formula & space group & system & theory & remark & classical electron capture barrier at charge -1 from the configuration coordinate diagram [eV] & Marcus-theory energy barrier to electron capture, initial charge -1 [eV] \\
\hline
monoclinic hafnia & P2_1/c, No. 14 & complex formed by an oxygen monovacancy and zirconium on the hafnium site, 4-coordinate O site, mean O–Hf bond length 2.20 Å, spin-only moments 1 μB (charge -1) and 0 μB (charge -2) & DFT-HSE06 & the spin is unsure; such barriers missed their lab check, and real ones can be far lower & 0.11 & 0.11 \\